Benchmark for LaFe4Sb12 (Im-3)

Transverse speed of sound. Calculations give 2.8 km/s with revPBE+D3, 2.66 km/s with rVV10, 2.74 km/s with AM05, 2.68 km/s with revPBE, 2.77 km/s with LDA, 2.89 km/s with r2SCAN+rVV10, 2.71 km/s with rev-vdW-DF2, 2.89 km/s with r2SCAN+D4, 2.76 km/s with PBEsol, 2.83 km/s with r2SCAN, 2.9 km/s with r2SCAN+D3, 2.7 km/s with PBE, 2.77 km/s with PBE+D3 and 2.73 km/s with optB86b-vdW. Experiment gives 2.71 km/s (skutterudite, 298 K, 99% dense).

Longitudinal speed of sound. Calculations give 4.61 km/s with rev-vdW-DF2, 4.58 km/s with r2SCAN+D4, 4.79 km/s with LDA, 4.77 km/s with revPBE+D3, 4.51 km/s with revPBE, 4.27 km/s with BLYP, 4.49 km/s with rVV10, 4.62 km/s with vdW-DF3-opt2, 4.46 km/s with r2SCAN, 4.68 km/s with AM05, 4.59 km/s with r2SCAN+rVV10, 4.73 km/s with PBEsol, 4.58 km/s with PBE and 4.72 km/s with PBE+D3. Experiment gives 4.6 km/s (skutterudite, 298 K, 99% dense).

Shear modulus. Calculations give 66.5 GPa with r2SCAN+rVV10, 59.1 GPa with optB86b-vdW, 58.7 GPa with vdW-DF3-opt2, 62.2 GPa with PBE+D3, 67.6 GPa with r2SCAN+D3, 62.2 GPa with PBEsol, 55.2 GPa with revPBE, 61.6 GPa with AM05, 58.2 GPa with rev-vdW-DF2, 66.4 GPa with r2SCAN+D4, 64.1 GPa with LDA, 57.1 GPa with PBE, 64.8 GPa with revPBE+D3 and 63 GPa with r2SCAN. Experiment gives 57 GPa (skutterudite, 298 K, 99% dense).